formula, symmetry, method, result
LaNiAl₂, Cmcm, r2SCAN, minimum Ni–Al interatomic distance 2.44 Å; minimum La–Ni interatomic distance 3.02 Å
FrSeF₆, R-3m, r2SCAN, minimum Se–F interatomic distance 1.83 Å; minimum Fr–F interatomic distance 3.20 Å
C₆H₄CdNO₅P, P2₁/c, r²SCAN+rVV10, minimum H–O interatomic distance 1.05 Å; minimum H–C interatomic distance 1.08 Å; minimum C–O interatomic distance 1.23 Å; minimum N–C interatomic distance 1.34 Å; nearest-neighbour spacing d(C–C) 1.38 Å; minimum P–O interatomic distance 1.51 Å
Pd₁₄AuTe, Amm2, r2SCAN, nearest-neighbour spacing d(Pd–Pd) 2.74 Å; minimum Pd–Au interatomic distance 2.76 Å; minimum Pd–Te interatomic distance 2.76 Å
Fr₂WOCl₅, I4mm, r²SCAN+U+rVV10, minimum W–O interatomic distance 1.70 Å; minimum W–Cl interatomic distance 2.41 Å; minimum Fr–Cl interatomic distance 3.60 Å
Re₂TeSe₂S, P-1, r²SCAN+rVV10, minimum Re–S interatomic distance 2.33 Å; minimum Re–Se interatomic distance 2.43 Å; minimum Re–Te interatomic distance 2.66 Å
ScHBr₂, R3m, r²SCAN+rVV10, minimum Sc–H interatomic distance 2.07 Å; minimum Sc–Br interatomic distance 2.77 Å
Ni₂(SO₄)₃ (nickel(III) sulfate), R-3, r²SCAN+U, minimum S–O interatomic distance 1.45 Å; minimum Ni–O interatomic distance 1.93 Å
NaFe₃(SO₄)₂(OH)₆, C2, r²SCAN+U, minimum H–O interatomic distance 0.97 Å; minimum S–O interatomic distance 1.47 Å; minimum Fe–O interatomic distance 1.99 Å; minimum Na–O interatomic distance 2.63 Å
La3Pd3Cu, C2/m, r2SCAN, minimum Pd–Cu interatomic distance 2.51 Å; nearest-neighbour spacing d(Pd–Pd) 2.71 Å; minimum La–Cu interatomic distance 3.04 Å; minimum La–Pd interatomic distance 3.07 Å
Ca₂FeCrO₅, Pnma, r²SCAN+U, minimum Fe–O interatomic distance 1.86 Å; minimum Cr–O interatomic distance 1.96 Å; minimum Ca–O interatomic distance 2.32 Å
TiCoIrSi, F-43m, r2SCAN, minimum Co–Si interatomic distance 2.57 Å; minimum Ti–Co interatomic distance 2.57 Å; minimum Ti–Ir interatomic distance 2.57 Å